{"compound": "Ca₃CdCl₈", "space_group": "R3̄m, no. 166", "method": "r2SCAN+rVV10 shifted to the HSE06 gap", "onset of direct absorption at 1 per μm [eV]": 5.49, "calculated onset above band gap [eV]": 0.28, "onset of direct absorption at 10 per μm [eV]": 6.58, "direct absorption at 589 nm [per μm]": 0.00, "efficiency of an ideal solar cell 0.5 μm thick by direct absorption [%]": 0.0}
{"compound": "Na₂Ca₂NpO₆", "space_group": "C2/m, no. 12", "method": "r2SCAN shifted to the HSE06 gap", "onset of direct absorption at 1 per μm [eV]": 5.25, "calculated onset above band gap [eV]": 1.05, "onset of direct absorption at 10 per μm [eV]": 5.40, "direct absorption at 589 nm [per μm]": 0.00, "efficiency of an ideal solar cell 0.5 μm thick by direct absorption [%]": 0.0}
{"compound": "ZnC₆H₂O₄N₂·2H₂O", "space_group": "P1̄, no. 2", "method": "r2SCAN+rVV10 shifted to the HSE06 gap", "onset of direct absorption at 1 per μm [eV]": 4.06, "calculated onset above band gap [eV]": 0.46, "onset of direct absorption at 10 per μm [eV]": 4.86, "direct absorption at 589 nm [per μm]": 0.00, "efficiency of an ideal solar cell 0.5 μm thick by direct absorption [%]": 0.0}
{"compound": "Na2Mg(SO4)2·16H2O", "space_group": "P-1", "method": "r2SCAN+rVV10 shifted to the HSE06 gap", "onset of direct absorption at 1 per μm [eV]": 7.67, "calculated onset above band gap [eV]": 0.45, "onset of direct absorption at 10 per μm [eV]": 9.11, "direct absorption at 589 nm [per μm]": 0.00, "efficiency of an ideal solar cell 0.5 μm thick by direct absorption [%]": 0.0}
{"compound": "K2Zn3Cl8", "space_group": "C2/m", "method": "r2SCAN+rVV10 shifted to the HSE06 gap", "onset of direct absorption at 1 per μm [eV]": 5.78, "calculated onset above band gap [eV]": 0.09, "onset of direct absorption at 10 per μm [eV]": 6.49, "direct absorption at 589 nm [per μm]": 0.00, "efficiency of an ideal solar cell 0.5 μm thick by direct absorption [%]": 0.0}
{"compound": "Cr₂Ti₆O₁₅", "space_group": "P1̄, no. 2", "method": "r2SCAN+U shifted to the HSE06 gap", "onset of direct absorption at 1 per μm [eV]": 3.08, "calculated onset above band gap [eV]": 0.29, "onset of direct absorption at 10 per μm [eV]": 3.94, "direct absorption at 589 nm [per μm]": 0.00, "efficiency of an ideal solar cell 0.5 μm thick by direct absorption [%]": 3.9}
{"compound": "CoC4N2H4Cl2", "space_group": "Cmmm", "method": "r2SCAN+rVV10 shifted to the HSE06 gap", "onset of direct absorption at 1 per μm [eV]": 3.11, "calculated onset above band gap [eV]": 0.19, "onset of direct absorption at 10 per μm [eV]": 3.30, "direct absorption at 589 nm [per μm]": 0.00, "efficiency of an ideal solar cell 0.5 μm thick by direct absorption [%]": 3.1}
{"compound": "NaTlMnCl₄", "space_group": "P2₁/m, no. 11", "method": "r2SCAN+U+rVV10 shifted to the HSE06 gap", "onset of direct absorption at 1 per μm [eV]": 5.08, "calculated onset above band gap [eV]": 0.22, "onset of direct absorption at 10 per μm [eV]": 5.40, "direct absorption at 589 nm [per μm]": 0.00, "efficiency of an ideal solar cell 0.5 μm thick by direct absorption [%]": 0.0}
{"compound": "CsPb₂MoF₈", "space_group": "P1̄, no. 2", "method": "r2SCAN+U shifted to the HSE06 gap", "onset of direct absorption at 1 per μm [eV]": 3.76, "calculated onset above band gap [eV]": 0.45, "onset of direct absorption at 10 per μm [eV]": 5.46, "direct absorption at 589 nm [per μm]": 0.00, "efficiency of an ideal solar cell 0.5 μm thick by direct absorption [%]": 0.5}
{"compound": "Ba₅Nb₄O₁₅", "space_group": "P3̄m1, no. 164", "method": "r2SCAN shifted to the HSE06 gap", "onset of direct absorption at 1 per μm [eV]": 4.56, "calculated onset above band gap [eV]": 0.41, "onset of direct absorption at 10 per μm [eV]": 4.78, "direct absorption at 589 nm [per μm]": 0.00, "efficiency of an ideal solar cell 0.5 μm thick by direct absorption [%]": 0.0}
{"compound": "K₅HCl₄", "space_group": "R3̄m, no. 166", "method": "r2SCAN+rVV10 shifted to the HSE06 gap", "onset of direct absorption at 1 per μm [eV]": 5.38, "calculated onset above band gap [eV]": 0.69, "onset of direct absorption at 10 per μm [eV]": 5.45, "direct absorption at 589 nm [per μm]": 0.00, "efficiency of an ideal solar cell 0.5 μm thick by direct absorption [%]": 0.0}
{"compound": "Ba₂OsN₄", "space_group": "P2₁/m, no. 11", "method": "r2SCAN shifted to the HSE06 gap", "onset of direct absorption at 1 per μm [eV]": 3.23, "calculated onset above band gap [eV]": 0.13, "onset of direct absorption at 10 per μm [eV]": 3.46, "direct absorption at 589 nm [per μm]": 0.00, "efficiency of an ideal solar cell 0.5 μm thick by direct absorption [%]": 2.6}
{"compound": "BaPb2O2S", "space_group": "P21/m", "method": "r2SCAN+rVV10 shifted to the HSE06 gap", "onset of direct absorption at 1 per μm [eV]": 3.18, "calculated onset above band gap [eV]": 0.15, "onset of direct absorption at 10 per μm [eV]": 3.43, "direct absorption at 589 nm [per μm]": 0.00, "efficiency of an ideal solar cell 0.5 μm thick by direct absorption [%]": 2.7}
{"compound": "Cs₃DyY₂Se₆", "space_group": "C2/m, no. 12", "method": "r2SCAN+rVV10 shifted to the HSE06 gap", "remark": "4f levels left out", "onset of direct absorption at 1 per μm [eV]": 3.36, "calculated onset above band gap [eV]": 0.75, "onset of direct absorption at 10 per μm [eV]": 3.45, "direct absorption at 589 nm [per μm]": 0.00, "efficiency of an ideal solar cell 0.5 μm thick by direct absorption [%]": 1.5}
{"compound": "SmSnF7", "space_group": "P21/c", "method": "r2SCAN shifted to the HSE06 gap", "remark": "4f levels left out", "onset of direct absorption at 1 per μm [eV]": 7.87, "calculated onset above band gap [eV]": 0.20, "onset of direct absorption at 10 per μm [eV]": 8.50, "direct absorption at 589 nm [per μm]": 0.00, "efficiency of an ideal solar cell 0.5 μm thick by direct absorption [%]": 0.0}
{"compound": "CsBa(BH₄)₃", "space_group": "P2₁2₁2, no. 18", "method": "r2SCAN shifted to the HSE06 gap", "onset of direct absorption at 1 per μm [eV]": 7.37, "calculated onset above band gap [eV]": 0.07, "onset of direct absorption at 10 per μm [eV]": 7.58, "direct absorption at 589 nm [per μm]": 0.00, "efficiency of an ideal solar cell 0.5 μm thick by direct absorption [%]": 0.0}
{"compound": "Mg₂CdBr₆·12H₂O", "space_group": "R3̄, no. 148", "method": "r2SCAN+rVV10 shifted to the HSE06 gap", "onset of direct absorption at 1 per μm [eV]": 5.12, "calculated onset above band gap [eV]": 0.24, "onset of direct absorption at 10 per μm [eV]": 5.44, "direct absorption at 589 nm [per μm]": 0.00, "efficiency of an ideal solar cell 0.5 μm thick by direct absorption [%]": 0.0}
{"compound": "MgCo₂V₂O₈", "space_group": "Pm, no. 6", "method": "r2SCAN+U shifted to the HSE06 gap", "onset of direct absorption at 1 per μm [eV]": 3.78, "calculated onset above band gap [eV]": 0.17, "onset of direct absorption at 10 per μm [eV]": 4.01, "direct absorption at 589 nm [per μm]": 0.00, "efficiency of an ideal solar cell 0.5 μm thick by direct absorption [%]": 0.4}
{"compound": "SrAg₂Br₄", "space_group": "C2/m, no. 12", "method": "r2SCAN+rVV10 shifted to the HSE06 gap", "onset of direct absorption at 1 per μm [eV]": 3.52, "calculated onset above band gap [eV]": 0.05, "onset of direct absorption at 10 per μm [eV]": 4.33, "direct absorption at 589 nm [per μm]": 0.00, "efficiency of an ideal solar cell 0.5 μm thick by direct absorption [%]": 1.2}
{"compound": "SrSnF4", "space_group": "P4/nmm", "method": "r2SCAN+rVV10 shifted to the HSE06 gap", "onset of direct absorption at 1 per μm [eV]": 4.54, "calculated onset above band gap [eV]": 0.25, "onset of direct absorption at 10 per μm [eV]": 4.55, "direct absorption at 589 nm [per μm]": 0.00, "efficiency of an ideal solar cell 0.5 μm thick by direct absorption [%]": 0.0}
{"compound": "In₂HfTeO₈", "space_group": "Cmmm, no. 65", "method": "r2SCAN shifted to the HSE06 gap", "onset of direct absorption at 1 per μm [eV]": 3.61, "calculated onset above band gap [eV]": 0.60, "onset of direct absorption at 10 per μm [eV]": 4.61, "direct absorption at 589 nm [per μm]": 0.00, "efficiency of an ideal solar cell 0.5 μm thick by direct absorption [%]": 1.1}
{"compound": "gallium tantalate", "space_group": "Pnc2, no. 30", "method": "r2SCAN shifted to the HSE06 gap", "onset of direct absorption at 1 per μm [eV]": 5.31, "calculated onset above band gap [eV]": 0.19, "onset of direct absorption at 10 per μm [eV]": 5.57, "direct absorption at 589 nm [per μm]": 0.00, "efficiency of an ideal solar cell 0.5 μm thick by direct absorption [%]": 0.0}
{"compound": "CsFeI₃", "space_group": "C2/c, no. 15", "method": "r2SCAN+U+rVV10 shifted to the HSE06 gap", "onset of direct absorption at 1 per μm [eV]": 3.47, "calculated onset above band gap [eV]": 0.15, "onset of direct absorption at 10 per μm [eV]": 3.81, "direct absorption at 589 nm [per μm]": 0.00, "efficiency of an ideal solar cell 0.5 μm thick by direct absorption [%]": 1.2}
{"compound": "nickel dioxide", "space_group": "P6₃/mmc, no. 194", "method": "r2SCAN+U+rVV10 shifted to the HSE06 gap", "onset of direct absorption at 1 per μm [eV]": 2.87, "calculated onset above band gap [eV]": 0.16, "onset of direct absorption at 10 per μm [eV]": 3.14, "direct absorption at 589 nm [per μm]": 0.00, "efficiency of an ideal solar cell 0.5 μm thick by direct absorption [%]": 5.6}